According to rev-vdW-DF2, subsurface interstitial O under the ferromagnetic Ni(100) surface (1.8 O atoms/nm², most stable site 2.15 to 4.3 Å deep) has a vibrational frequency of O in the fixed host (lowest of three modes) of 390 cm⁻¹, a vibrational frequency of O in the fixed host (middle of three modes) of 474 cm⁻¹ and a vibrational frequency of O in the fixed host (highest of three modes) of 477 cm⁻¹.
At the B3LYP-D4/C-PCM level, the fifth transition state in the aqueous cleavage of the Si-Si bond of SiF3-SiF3 (a cluster model of silicon) by F⁻ (3 further explicit waters, etchant at 1 mol/L, associative path; at this point: Si-O forms and 2 H transfers) shows a Si-Si distance (bond to the leaving group) of 4.486 Å and a magnitude of the imaginary frequency of 389 cm-1.
At the harmonic transition-state theory on RPBE//rev-vdW-DF2 level, HCOOH* → HCOO* + H* on Ru(0001) already carrying 2.9 × 10¹⁴ PF3/cm² (1.02 nm² cell) shows a log10 of the forward rate constant in s⁻¹ (200 °C) of 10.0, a log10 of the forward rate constant in s⁻¹ (300 °C) of 10.6, a log10 of the forward rate constant in s⁻¹ (400 °C) of 11.0 and a log10 of the backward rate constant in s⁻¹ (300 °C, per site at unit coverages) of 3.8.
According to rev-vdW-DF2, N(CH3)2 adsorbed on Al-terminated γ-TiAl(110) precovered with 17.5 Al per nm² (1.37 nm² cell) has a shortest bond from adsorbate N to surface Al of 2.02 Å, a C-H bond length within the adsorbate of 1.10 Å and a C-N bond length within the adsorbate of 1.49 Å.
At the DD-r²SCAN level, F on O's site next to Lu on Hf's site in monoclinic HfO2 (P21/c) (in its lowest form at each charge) (remark: not checked against measurements) shows a lowest principal value of the elastic dipole (positive if it expands the crystal) (charge 0) of 3.5 eV, a middle principal value of the elastic dipole (positive if it expands the crystal) (charge 0) of 6.2 eV and a highest principal value of the elastic dipole (positive if it expands the crystal) (charge 0) of 9.7 eV.
At the r²SCAN on r²SCAN+rVV10 geometries level, intact adsorbed SiMe(NMe2)3 on clean Cu(111) (coverage 1.14 per nm²) shows a work function with the adsorbate of 2.85 eV.
At the r²SCAN+rVV10 level, the reaction S-S + CH3OH → S-OCH3 + H-S of one molecule with one S-S bond in amorphous GeS2 network (at one 2.06 Å bond picked for a low product, with the attacked S bonded to 1 S and 1 Ge, and the leaving S to 1 S and 1 Ge at an angle of 95° to the bond, in the product) (remark: a learned potential made the glass) shows a distance from the attacked S to the leaving S of 3.47 Å, a distance from the attacked S to the molecule's O of 1.65 Å, a distance from the molecule's O to the transferred H of 5.48 Å and a distance from the leaving S to the transferred H of 1.35 Å.
According to ωB97M-V//ωB97X-D3(BJ), the reactant complex (RC) for the ligand-exchange reaction SnCl2 + Al(C2H5)3 → Sn(C2H5)Cl + Al(C2H5)2Cl in the gas phase (singlet) (remark: not checked against measurements) has an enthalpy at 298 K relative to the separated reactants of -57.6 kJ/mol.
At the HSE06 level, the complex formed by magnesium at the zinc position and copper at the zinc position in ZnO (charge +1, spin 1, about C1 symmetry, nucleus: O with 1 Cu at 1.90 Å and 3 Zn at 2.04 to 2.05 Å, 1.9 Å from the atom with the most spin) shows an isotropic ¹⁷O hyperfine coupling a of -23.4 MHz, an axial ¹⁷O hyperfine coupling b (A∥ = a + 2b) of -21.0 MHz, a quadrupole coupling eQVzz/h of ¹⁷O of -5.50 MHz, a field-gradient asymmetry η of 0.09, a net spin on the atom (in its Voronoi cell) of 0.273 electrons and a net s spin on the atom (in its PAW sphere) of 0.008 electrons.
According to r2SCAN, tantalum interstitial migration in hexagonal La2O3 (P-3m1) (path: the lowest for long-range travel within one plane, charge +2) (remark: not checked against measurements) has a migration barrier of 2.21 eV.
According to HSE06-D3(BJ)//r²SCAN+rVV10, the reaction In(OiPr)* + F* + iPrOH(g) → In(OiPr)2* + HF(g) at a top In atom (originally bonded to 6 F) on InF3(01-12) surface (1.17 nm² cell) (remark: not checked against measurements; a state may be metastable) has a reaction energy of the ligand's uptake of 0.25 eV.
According to r²SCAN+rVV10, the band of the O-H stretch of OH bonded to two Al (one mode per cell) at the reacting site after the step O-H* + Ru(EtCp)2 → O-Ru(EtCp)* + EtCpH on hydroxylated alpha-Al2O3 (0001) carrying 15.3 × 10¹⁴ bridging OH/cm² (1.4 nm² cell) (remark: not checked against measurements; the product may have lower forms) has an infrared intensity (per cell, field normal to the surface) of 6.3 km/mol.
According to rev-vdW-DF2//r²SCAN+rVV10, the reaction Mn* + dmpe(g) → Mn(dmpe)* (dmpe = 1,2-bis(dimethylphosphino)ethane) at a top Mn atom (originally bonded to 5 Cl) on MnCl2(10-14) surface (1.58 nm² cell) (remark: not checked against measurements) has a reaction energy of the ligand's uptake of -1.91 eV.
According to rev-vdW-DF2, a neighbouring Fe_W + O_Se defect pair in a free-standing 2H-WSe2 monolayer has a most stable charge with Fermi level in mid gap of 0.00 e.
According to LAK on r²SCAN geometries, an O atom (bonded to 1 In and 3 Ga; 3.34 Å from the defect) at an O vacancy holding one H (charge -1; as H on metal; the missing O was bonded to 1 In and 2 Ga; nearest metals In at 1.8 Å, Ga at 1.8 Å, Ga at 2.4 Å, Ga at 3.2 Å and Ga at 3.3 Å) in amorphous indium gallium zinc oxide with an atomic ratio of In:Ga:Zn = 1:4:1 (remark: such values missed their lab check; a learned potential made the glass; metals trap two of the electrons, and in HSE06 such forms are almost never as stable as charge +1) has a quadrupole coupling C_Q of ¹⁷O of 2.89 MHz.
At the PBEsol level, wurtzite Al0.75Sc0.25N with silicon substituted on 6.25% of cation sites and a compensating cation-vacancy concentration of 2.08% of cation sites ((0001) film at 0% biaxial strain, one quasi-random Al32Sc12Si3N48 cell, uniform polarization reversal through the layered hexagonal structure) (remark: not checked against measurements) shows a switching barrier of 244.7 meV per formula unit, an energy of the reversed state relative to the start, with the dopants left in place of -1.3 meV per formula unit and a spontaneous polarization (half the charge switched along c) of 115.4 μC/cm².
According to BEEF-vdW on rev-vdW-DF2 geometries, an ordered monolayer of the carboxylic acid C8H8O2 (R-COOH → RCOO* + ½ H2, R = benzyl) on clean Ag(111) (4.63 molecules per nm², 2 per cell) (remark: this kind of calculation missed its lab check; such changes were mostly too negative) has a change in work function on coating of 0.04 eV.
At the r2SCAN level, interstitial C next to interstitial F in diamond cubic Si (Fd-3m) (net spin 1 μB at charge 0 and 0 μB at charge -1) (remark: such values missed their lab check) shows an emission width at 0 K (electron capture at charge 0) of 0.12 eV and an emission width at 0 K (hole capture at charge -1) of 0.13 eV.
According to RPBE//r²SCAN+rVV10, the reaction Al(NH3)2* + 3 F* → Al vacancy + AlF3(NH3)2(g) at a top Al atom (originally bonded to 6 F) on six-coordinate site of α-AlF3(01-12) (1.92 nm² cell) (remark: not checked against measurements; a state may be metastable) has a desorption energy of the etch product of 2.46 eV.
According to r2SCAN, the complex formed by silicon at the gallium position and manganese at the gallium position in GaN (charge 0, Cs symmetry, local vibrational mode: the 5th highest of 8, mostly of atoms other than the defect's Si, in a phonon gap) has a share of the mode's kinetic energy (on an N 1.74 Å from the defect's Si) of 0.57, a share of the mode's kinetic energy (on an N 1.79 Å from the defect's Si) of 0.15, a share of the mode's kinetic energy (on an N 1.78 Å from the defect's Si, the higher in share of 2 such) of 0.06, a share of the mode's kinetic energy (on an N 1.78 Å from the defect's Si, the lower in share of 2 such) of 0.04 and a share of the mode's kinetic energy (on a nearby Mn) of 0.03.
According to ωB97M-V//ωB97X-D3(BJ), the gas-phase dissociation MnCp(CO)2(CNMe)⁻ → Mn(CO)2(CNMe)⁻ + Cp (CNMe: methyl isocyanide) (remark: not checked against measurements; the double hybrid and the other functionals disagree; spin-contaminated; the ion is at best metastable; a dipole-bound anion wouldn't show in this basis) has a dissociation energy at 0 K of 3.15 eV.
According to r²SCAN+rVV10, the reaction Si-O + HBr → Si-Br + H-O of one molecule with one Si-O bond in amorphous SiOCN network in which 11% of the atoms are hydrogen (simulation cell Si40O40N18C10H14) (at one 1.63 Å bond picked for a low transition state, with the attacked Si bonded to 4 O, and the leaving O to 2 Si at an angle of 156° to the bond, before the molecule comes) (remark: the glass is a bond-switching model) has a Bader charge of the attacked Si of 3.26 e and a Bader charge of the leaving O of -1.63 e.
At the LAK on r²SCAN geometries level, Ga-site-doped GaSb (F-43m) with 5.5×10²⁰ B atoms per cm³ (3.12% of that sublattice) (periodic array of neutral dopants, at the undoped r2SCAN+rVV10 lattice, no spin-orbit coupling) (remark: not checked against measurements) shows a dopant scattering potential for electrons (rms matrix element times cell volume, between states 0.89 Å⁻¹ apart and 0.14 eV from the band edge) of 110 eV Å³.
At the HSE06 level, Ga on Hf's site next to Si on Hf's site in HfZrO4 (Pc) (polar orthorhombic phase, Hf and Zr in alternate (001) planes, charge 0, spin 1/2, about C1 symmetry, nucleus: Hf with 7 O at 2.10 to 2.27 Å, 3.61 Å from the atom with the most spin) (remark: a lower, rearranged state exists; the isotropic part lacks core polarization) shows a principal ¹⁷⁷Hf hyperfine value (smallest in size) of -7.19 MHz, a principal ¹⁷⁷Hf hyperfine value (middle in size) of -8.11 MHz and a principal ¹⁷⁷Hf hyperfine value (largest in size) of -8.37 MHz.